First-principles data

crystal, symmetry, case, functional, remark, result
RaAl2Br6, R3, on the lattice of RaGa2Br6, HSE06+D3(BJ), -, lowest optical phonon frequency at Γ (imaginary shown as negative) 24.18 cm-1
SnPb5SiC, No. 82, -, hybrid DFT (HSE06), doubtful: the cell and its end members may not have kept one structure, ΔE_mix vs. I-4 SnPb5Si2 and I-4 SnPb5C2 10.23 meV/atom